DFT results

Q: What does r²SCAN give for CoBe2 (041) in Cmcm (no spin)?
A: The surface energy per unit area is 2.62 J/m^2.